formula & space group & system & functional & result \\
\hline
Cu$_4$Ga$_3$AlTe$_8$ & #81 & - & r2SCAN+rVV10 & bulk modulus B$_0$ 58 GPa \\
(1 1 1) HfNiB$_2$ surface & #63 & treated as non-magnetic & DFT (r2SCAN) & WF 4.11 eV \\
Au$_2$TeCl$_6$ & #12 & - & hybrid DFT (HSE06) & calculated E$_g$ 2.61 eV \\
Ba6PdCu & P-31c & - & DFT (r2SCAN) & atomic volume 51.6 Å³/atom \\
(20-21) Zn$_8$Hf$_9$N$_{18}$ surface & #156 & - & DFT (r2SCAN) & γ$_{surf}$ 1.18 J/m² \\
actinium dihydride & #225 & treated as non-magnetic & r2SCAN+rVV10 & atomic volume 17.1 Å³/atom \\
Li$_3$Mg$_2$NbO$_6$ & #70 & neutral V$_\text{O}$, under oxygen-rich conditions & DFT (r2SCAN) & energy of formation 7.02 eV \\
Ca4La5Ge10 & Cmmm & - & DFT (r2SCAN) & magnetization M 0.00 μB/atom \\
Zr$_2$Ge$_2$SbTe & #129 & - & r2SCAN+rVV10 & atomic volume 21.8 Å³/atom \\
Pd$_2$AsP$_2$Se & #18 & - & DFT (r2SCAN) & bulk modulus B$_0$ 99 GPa \\
Li2MgSiTe2Se2 & Pmn21 & - & hybrid DFT (HSE06) & calculated E$_g$ 2.06 eV \\
ZrGe & Cmcm & (111) surface & DFT (r2SCAN) & γ$_{surf}$ 1.19 J/m² \\
LiAl5Sb5I & Pmn21 & - & HSEsol & magnetization M 0.00 μB/atom \\
Ge$_7$Si & #160 & - & DD-RSH-CAM with spin-orbit coupling & calculated E$_g$ 0.73 eV \\
In3AlO6 & Pna21 & - & the study of doping limits (r2SCAN, against HSE06's band edges) & p-type doping limit above the VBM 1.56 eV; E$_{CBM}$ − E$_{pin}$ for n-type doping -1.27 eV \\
TlNbTeO$_6$ & #46 & - & DFT (r2SCAN) & shear modulus of elasticity 74 GPa; modulus of elasticity in tension 181 GPa \\
Co$_7$Ir$_3$ & #38 & - & DFT (r2SCAN) & magnetization M 1.51 μB/atom \\
CdCO$_2$I$_2$ & #2 & - & r2SCAN+rVV10 & atomic volume 25.8 Å³/atom \\
NaTh$_2$Ga$_2$Ge$_2$N$_2$ & #164 & - & r2SCAN+rVV10 & calculated density 7.29 g/cm³; decomposition energy (negative if stable) 6 meV atom⁻¹; energy of cohesion 5.15 eV/atom; density of states at the Fermi level 0.04 per eV per atom \\
(22-41) Ta$_4$PtZn$_2$ surface & #191 & - & DFT (r2SCAN) & γ$_{surf}$ 2.46 J/m² \\
In3SbSe3 & Pm & - & r2SCAN+rVV10 & ΔH$_f$ -0.49 eV/atom \\
Zr$_3$Co$_{11}$Cd$_2$B$_2$ & #166 & elements: metals & DFT (r2SCAN) & E$_{form}$ of the lowest-energy stoichiometric antisite pair 0.44 eV \\
La$_2$MgO$_4$ & #64 & - & hybrid DFT (HSE06) & calculated direct band gap 4.85 eV; calculated density 6.34 g/cm³; decomposition energy (negative if stable) 58 meV atom⁻¹ \\
Hf15Ge16 & Cm & - & DFT-PBEsol & ΔH$_f$ -0.66 eV/atom \\